Computed values

Crystal  Space group  System  Theory  Remark  Mean electron effective mass [electron masses]
ordered Hf0.8Zr0.2S1.2Se0.8  P3m1  0.5 GPa  r2SCAN+D3(BJ)  -  0.62
YbBiO4  I41/amd  on the lattice of YbVO4  DFT-r2SCAN  -  0.23
ordered CuIn0.5Ga0.5S2  I-42m  -  DFT-PBEsol  doubtful: the gap is so narrow that the bands may be inverted  0.07
La4PtO8  Cmmm  constrained to the La4NiO8 lattice  r2SCAN+rVV10  -  0.55
CO2  Pbcn  at 6 GPa  DFT (LDA)  -  0.98
Pb3MoO6  C2/m  (001)-plane biaxial strain: -3%  EV93  -  0.78
calcium fluoride (CaF2)  Fm-3m  (110)-plane biaxial strain: +1.5%  DFT-HSE06  -  0.55
K2Au2TiTe4  C222  -  DFT-r2SCAN  -  0.50
Ca2BiI  R-3m  constrained to the Sr2BiI lattice  DFT-PBEsol  -  0.16
PbCd2SeTe2  P3m1  0.5 GPa  DFT-PBEsol  -  0.18
Ga4CO4  Cmc21  on the lattice of Al4CO4  DFT-r2SCAN  -  0.32
KYIn2Cl6  R3  +4.5% [1-100]/[0001] shear strain  DFT-HSE06  doubtful: two programs disagree under PBEsol  0.89
zinc metastannate (ZnSnO3)  R32  -  HSEsol  -  0.24
Be2SnGePAs3  P1  at 0.5 GPa  DFT-HSE06  -  0.32
Ba2La2O5  P2_1/c  (001)-plane biaxial strain: +0.75%  DFT-PBEsol  doubtful  0.79
Pb2Hg2S3Te  Amm2  -  DFT-PBEsol  doubtful: the gap is so narrow that the bands may be inverted  0.27
Al2IBr  C2/m  -  vdW-DF-C09  -  0.56
Pb3Cd2S5  R3m  -  rev-vdW-DF2  -  0.25
Ga2F3  C2/m  at 16 GPa  DFT-PBEsol  -  0.42
C4Cl4S3  P-1  at 3 GPa  EV93  -  1.44
NaLiZnO2  P3m1  uniaxial strain ∥ [0001]: -2.4%  DFT-HSE06  -  0.32
CsMnBr3  P63/mmc  -  DFT-r2SCAN  not the ground state  1.47
Li2NiBr5  Cm  under biaxial strain of +1.6% in the (010) plane, other dimensions fixed  DFT-PBEsol  doubtful: the gap is so narrow that the bands may be inverted  0.54
Ga2TeS  R3m  -2% uniaxial strain along [1-100]  rev-vdW-DF2  -  0.16